| crystal | space group | case | theory | remark | result |
|---|---|---|---|---|---|
| ordered Ga0.5Sc0.5N | P3m1 | - | GGA-PBE | - | lowest Γ-point phonon frequency excluding acoustic modes (imaginary reported as negative) 143.6 cm⁻¹; ε_∞ (isotropic average) 6.607; static refractive index n(0) averaged over directions 2.571; birefringence Δn (n_e − n_o) -0.050 |
| BaBe3O4 | P-62c | fixed SrBe3O4 cell | GGA-PBE | - | lowest Γ-point phonon frequency excluding acoustic modes (imaginary reported as negative) 90.86 cm⁻¹; ε_∞ (isotropic average) 3.388; static refractive index n(0) averaged over directions 1.841; birefringence Δn (n_e − n_o) 0.024 |
| NbAs (niobium arsenide) | I4_1md | under uniaxial strain of +3% in the [100] direction | PET-OMat-S+D3(BJ) (machine-learned potential) | - | lowest Γ-point phonon frequency excluding acoustic modes (imaginary reported as negative) 147.3 cm⁻¹ |
| Ti5Co11 | P4mm | - | PET-OMat-S (machine-learned potential) | - | lowest Γ-point phonon frequency excluding acoustic modes (imaginary reported as negative) 77.53 cm⁻¹ |
| ordered In0.5Ga0.5S0.25Se0.75 | P3m1 | - | PBE+D3(BJ) | - | lowest Γ-point phonon frequency excluding acoustic modes (imaginary reported as negative) 15.39 cm⁻¹ |
| InAlAsBi | P3m1 | - | optB88-vdW | - | lowest Γ-point phonon frequency excluding acoustic modes (imaginary reported as negative) 32.53 cm⁻¹ |
| MnCoPt6 | R-3m | - | MACE-MPA-0 (machine-learned potential) | - | lowest Γ-point phonon frequency excluding acoustic modes (imaginary reported as negative) 18.70 cm⁻¹ |
| Mg4WSiO8 | P3m1 | - | PET-OMat-S (machine-learned potential) | - | lowest Γ-point phonon frequency excluding acoustic modes (imaginary reported as negative) 52.87 cm⁻¹ |
| CaW6O18 | P6/mmm | - | PET-MAD-S 1.6 (machine-learned potential) | - | lowest Γ-point phonon frequency excluding acoustic modes (imaginary reported as negative) -160.6 cm⁻¹ |
| SbB3N4 | Pmm2 | - | GFN1-xTB (tight binding) | - | lowest Γ-point phonon frequency excluding acoustic modes (imaginary reported as negative) -128.2 cm⁻¹ |
| MnAs2O6 | P-31m | - | revPBE | - | lowest Γ-point phonon frequency excluding acoustic modes (imaginary reported as negative) 145.0 cm⁻¹ |
| Tl2CdGeTe4 | I-42m | -2% uniaxial strain along [001] | PET-MAD-S 1.6 (machine-learned potential) | - | lowest Γ-point phonon frequency excluding acoustic modes (imaginary reported as negative) 20.19 cm⁻¹ |
| Pd2CuBi | P-6m2 | - | PET-MAD-S 1.6 (machine-learned potential) | - | lowest Γ-point phonon frequency excluding acoustic modes (imaginary reported as negative) 111.5 cm⁻¹ |
| Ag3Bi | Pm-3m | - | optB88-vdW | doubtful: differences from other cells or methods may come from unequal k-meshes, smearings or other settings | lowest Γ-point phonon frequency excluding acoustic modes (imaginary reported as negative) 62.95 cm⁻¹ |
| ordered In0.5Ga0.5Se | P4/mmm | (001)-plane biaxial strain: +4.5% | vdW-DF-cx | - | lowest Γ-point phonon frequency excluding acoustic modes (imaginary reported as negative) -37.05 cm⁻¹ |
| Al3NPAs | P3m1 | - | DFT-LDA | - | lowest Γ-point phonon frequency excluding acoustic modes (imaginary reported as negative) 72.68 cm⁻¹ |
| Pb4SSe3 | Pmm2 | - | DFT-LDA | doubtful | lowest Γ-point phonon frequency excluding acoustic modes (imaginary reported as negative) 26.53 cm⁻¹ |
| SnSi2O6 | C2 | - | PBEsol+D3 | - | lowest Γ-point phonon frequency excluding acoustic modes (imaginary reported as negative) 129.4 cm⁻¹ |
| Ag2CeAs2 | P-3m1 | (10-10)-plane biaxial strain: -0.5% | GGA-PBE | - | lowest Γ-point phonon frequency excluding acoustic modes (imaginary reported as negative) 68.91 cm⁻¹ |
| MgLaAlO4 | I4mm | - | SevenNet-0 (machine-learned potential) | - | lowest Γ-point phonon frequency excluding acoustic modes (imaginary reported as negative) -288.1 cm⁻¹ |
| Ba2ZrSnO6 | Fm-3m | - | SevenNet-0 (machine-learned potential) | - | lowest Γ-point phonon frequency excluding acoustic modes (imaginary reported as negative) 73.49 cm⁻¹ |
| Hg4Te3Se | P-43m | - | DFT-LDA | - | lowest Γ-point phonon frequency excluding acoustic modes (imaginary reported as negative) 18.13 cm⁻¹ |
| CsLi3S2 | P-3m1 | - | MS2 | - | lowest Γ-point phonon frequency excluding acoustic modes (imaginary reported as negative) -65.05 cm⁻¹ |
| ordered KIn0.5Ga0.5Se2 | I-42m | - | DFT-LDA | - | lowest Γ-point phonon frequency excluding acoustic modes (imaginary reported as negative) 69.83 cm⁻¹ |
| TiSiO4 (titanium orthosilicate) | C222_1 | - | SevenNet-0 (machine-learned potential) | - | lowest Γ-point phonon frequency excluding acoustic modes (imaginary reported as negative) 25.78 cm⁻¹ |
| hexagonal indium nitride | - | - | GFN1-xTB (tight binding) | - | lowest Γ-point phonon frequency excluding acoustic modes (imaginary reported as negative) 67.87 cm⁻¹ |
| GeTeO4 | Cmmm | - | PET-OMat-S (machine-learned potential) | - | lowest Γ-point phonon frequency excluding acoustic modes (imaginary reported as negative) -109.2 cm⁻¹ |
| ordered Li2Ge0.5Si0.5Te3 | Cm | - | PET-OMat-S (machine-learned potential) | - | lowest Γ-point phonon frequency excluding acoustic modes (imaginary reported as negative) 31.68 cm⁻¹ |
| ordered Sn0.8125Si0.1875 | P3m1 | - | GFN1-xTB (tight binding) | - | lowest Γ-point phonon frequency excluding acoustic modes (imaginary reported as negative) 15.88 cm⁻¹ |
| HfNbGeO6 | Imm2 | - | MACE-MPA-0 (machine-learned potential) | - | lowest Γ-point phonon frequency excluding acoustic modes (imaginary reported as negative) -221.0 cm⁻¹ |
| Li2AgBi | Cmcm | - | PBEsol+D3 | - | lowest Γ-point phonon frequency excluding acoustic modes (imaginary reported as negative) 20.48 cm⁻¹ |
| TiNbGe2Si2 | F222 | - | PET-MAD-S 1.6 (machine-learned potential) | - | lowest Γ-point phonon frequency excluding acoustic modes (imaginary reported as negative) 125.1 cm⁻¹ |